Simulation summary

Al₃B₂P₃Sb₂ [R3m]; DFT (PBEsol); V/N: 19.5 Å^3/atom